{"compound": "amorphous oxide of In and Zn in the atomic ratio 1:5", "system": "Zn atom (bonded to 4 O; 3.61 Å from the defect) at interstitial H (charge -1; as H on metal; nearest metals Zn at 1.6 Å, Zn at 1.7 Å, Zn at 2.7 Å, Zn at 2.8 Å and In at 2.8 Å)", "method": "r²SCAN", "remark": "not checked against measurements; a learned potential made the glass; usually not the lowest form at this charge; without the cell's charged background, about 0.2 eV higher per unit of positive charge; with the core hole its sign may differ", "initial-state Zn 1s binding-energy shift (relative to its element's mean in the defect-free film) [eV]": 0.26, "initial-state Zn 1s binding-energy shift (relative to the same atom without the defect) [eV]": 0.00}
{"compound": "amorphous In-Zn oxide (In:Zn = 1:1)", "system": "Zn atom (bonded to 4 O; 3.87 Å from the defect) at an O vacancy (charge 0; the missing O was bonded to 3 In and 1 Zn; nearest metals Zn at 1.9 Å, In at 2.1 Å, In at 2.2 Å, In at 2.7 Å and Zn at 3.3 Å)", "method": "r²SCAN", "remark": "not checked against measurements; a learned potential made the glass; the structure isn't a minimum in HSE06; it may ionize in a larger cell; with the core hole its sign may differ", "initial-state Zn 1s binding-energy shift (relative to its element's mean in the defect-free film) [eV]": -0.19, "initial-state Zn 1s binding-energy shift (relative to the same atom without the defect) [eV]": 0.08}
{"compound": "amorphous oxide of Ga and Zn in the atomic ratio 1:5", "system": "Zn atom (bonded to 3 O and 1 H; to 4 O without the defect; 1.74 Å from the defect) at an O vacancy holding one H (charge +1; as H on metal; the missing O was bonded to 1 Ga and 3 Zn; nearest metals Zn at 1.5 Å, Zn at 2.1 Å, Zn at 2.1 Å, Ga at 2.4 Å and Zn at 3.4 Å)", "method": "r²SCAN", "remark": "not checked against measurements; a learned potential made the glass; without the cell's charged background, about 0.2 eV higher per unit of positive charge; with the core hole its sign may differ", "initial-state Zn 1s binding-energy shift (relative to its element's mean in the defect-free film) [eV]": 0.36, "initial-state Zn 1s binding-energy shift (relative to the same atom without the defect) [eV]": 0.96}
{"compound": "amorphous InGaZnO4 of low density (5.53 g/cm³)", "system": "Zn atom (bonded to 5 O; 2.86 Å from the defect) at interstitial H (charge +1; as a hydroxyl; nearest metals Ga at 2.4 Å, Ga at 2.6 Å, Zn at 2.6 Å, Zn at 2.9 Å and Ga at 3.0 Å)", "method": "r²SCAN", "remark": "not checked against measurements; a learned potential made the glass; without the cell's charged background, about 0.2 eV higher per unit of positive charge; with the core hole its sign may differ", "initial-state Zn 1s binding-energy shift (relative to its element's mean in the defect-free film) [eV]": -0.17, "initial-state Zn 1s binding-energy shift (relative to the same atom without the defect) [eV]": 0.10}
{"compound": "amorphous indium gallium zinc oxide with an atomic ratio of In:Ga:Zn = 2:1:1", "system": "Zn atom (bonded to 5 O; to 4 O without the defect; 3.57 Å from the defect) at an O vacancy (charge 0; the missing O was bonded to 2 In and 2 Zn; nearest metals Zn at 1.6 Å, In at 1.9 Å, In at 2.2 Å, Zn at 2.4 Å and In at 3.5 Å)", "method": "r²SCAN", "remark": "not checked against measurements; a learned potential made the glass; with the core hole its sign may differ", "initial-state Zn 1s binding-energy shift (relative to its element's mean in the defect-free film) [eV]": 0.09, "initial-state Zn 1s binding-energy shift (relative to the same atom without the defect) [eV]": 0.21}
{"compound": "amorphous In-Ga-Zn oxide (In:Ga:Zn = 1:1:2)", "system": "Zn atom (bonded to 4 O; 2.96 Å from the defect) at an O vacancy holding one H (charge -1; as H on metal; the missing O was bonded to 2 In and 2 Zn; nearest metals In at 1.7 Å, Zn at 1.9 Å, Zn at 2.0 Å, Zn at 2.6 Å and Zn at 3.3 Å)", "method": "r²SCAN", "remark": "not checked against measurements; a learned potential made the glass; it may ionize in a larger cell; metals trap two of the electrons, and in HSE06 such forms are almost never as stable as charge +1; includes a lasting rearrangement of the glass; without the cell's charged background, about 0.2 eV higher per unit of positive charge; with the core hole its sign may differ", "initial-state Zn 1s binding-energy shift (relative to its element's mean in the defect-free film) [eV]": -0.20, "initial-state Zn 1s binding-energy shift (relative to the same atom without the defect) [eV]": 0.40}
{"compound": "amorphous indium gallium zinc oxide with an atomic ratio of In:Ga:Zn = 2:1:2", "system": "Zn atom (bonded to 4 O; 3.72 Å from the defect) at interstitial H (charge -1; as H on metal; nearest metals Zn at 1.6 Å, Ga at 1.8 Å, In at 3.0 Å, Zn at 3.5 Å and In at 3.5 Å)", "method": "r²SCAN", "remark": "not checked against measurements; a learned potential made the glass; usually not the lowest form at this charge; includes a lasting rearrangement of the glass; without the cell's charged background, about 0.2 eV higher per unit of positive charge; with the core hole its sign may differ", "initial-state Zn 1s binding-energy shift (relative to its element's mean in the defect-free film) [eV]": -0.12, "initial-state Zn 1s binding-energy shift (relative to the same atom without the defect) [eV]": 0.14}
{"compound": "amorphous oxide of Ga and Zn in the atomic ratio 5:1", "system": "Zn atom (bonded to 5 O; 3.85 Å from the defect) at an O vacancy holding one H (charge +1; as H on metal; the missing O was bonded to 3 Ga; nearest metals Ga at 2.0 Å, Ga at 2.4 Å, Ga at 2.5 Å, Ga at 3.1 Å and Zn at 3.5 Å)", "method": "r²SCAN", "remark": "not checked against measurements; a learned potential made the glass; without the cell's charged background, about 0.2 eV higher per unit of positive charge; with the core hole its sign may differ", "initial-state Zn 1s binding-energy shift (relative to its element's mean in the defect-free film) [eV]": -0.09, "initial-state Zn 1s binding-energy shift (relative to the same atom without the defect) [eV]": -0.02}
{"compound": "amorphous indium gallium zinc oxide with an atomic ratio of In:Ga:Zn = 1:2:1", "system": "Zn atom (bonded to 5 O; to 4 O without the defect; 3.62 Å from the defect) at an O vacancy holding one H (charge +1; as H on metal; the missing O was bonded to 1 In, 1 Ga and 1 Zn; nearest metals Ga at 1.8 Å, In at 2.1 Å, Zn at 2.5 Å, Ga at 2.8 Å and Zn at 3.4 Å)", "method": "r²SCAN", "remark": "not checked against measurements; a learned potential made the glass; without the cell's charged background, about 0.2 eV higher per unit of positive charge; with the core hole its sign may differ", "initial-state Zn 1s binding-energy shift (relative to its element's mean in the defect-free film) [eV]": -0.10, "initial-state Zn 1s binding-energy shift (relative to the same atom without the defect) [eV]": 0.19}
{"compound": "amorphous oxide of In and Zn in the atomic ratio 1:3", "system": "Zn atom (bonded to 4 O; 2.99 Å from the defect) at interstitial H (charge -1; as a hydroxyl; nearest metals Zn at 2.3 Å, Zn at 2.5 Å, Zn at 2.6 Å, In at 2.7 Å and Zn at 3.0 Å)", "method": "r²SCAN", "remark": "not checked against measurements; a learned potential made the glass; it may ionize in a larger cell; metals trap two of the electrons, and in HSE06 such forms are almost never as stable as charge +1; without the cell's charged background, about 0.2 eV higher per unit of positive charge; with the core hole its sign may differ", "initial-state Zn 1s binding-energy shift (relative to its element's mean in the defect-free film) [eV]": -0.05, "initial-state Zn 1s binding-energy shift (relative to the same atom without the defect) [eV]": -0.02}
{"compound": "amorphous indium gallium zinc oxide with an atomic ratio of In:Ga:Zn = 1:3:6", "system": "Zn atom (bonded to 4 O; 3.99 Å from the defect) at interstitial H (charge -1; as a hydroxyl; nearest metals Ga at 2.4 Å, Zn at 2.5 Å, Zn at 2.6 Å, Zn at 2.7 Å and Ga at 2.9 Å)", "method": "r²SCAN", "remark": "not checked against measurements; a learned potential made the glass; metals trap two of the electrons, and in HSE06 such forms are almost never as stable as charge +1; includes a lasting rearrangement of the glass; without the cell's charged background, about 0.2 eV higher per unit of positive charge; with the core hole its sign may differ", "initial-state Zn 1s binding-energy shift (relative to its element's mean in the defect-free film) [eV]": -0.27, "initial-state Zn 1s binding-energy shift (relative to the same atom without the defect) [eV]": -0.19}
{"compound": "amorphous indium gallium zinc oxide with an atomic ratio of In:Ga:Zn = 1:1:4", "system": "Zn atom (bonded to 4 O; 3.38 Å from the defect) at an O vacancy (charge 0; the missing O was bonded to 1 Ga and 2 Zn; nearest metals Ga at 1.5 Å, Zn at 1.7 Å, Zn at 1.7 Å, Zn at 3.4 Å and Zn at 3.4 Å)", "method": "r²SCAN", "remark": "not checked against measurements; a learned potential made the glass; with the core hole its sign may differ", "initial-state Zn 1s binding-energy shift (relative to its element's mean in the defect-free film) [eV]": 0.12, "initial-state Zn 1s binding-energy shift (relative to the same atom without the defect) [eV]": -0.09}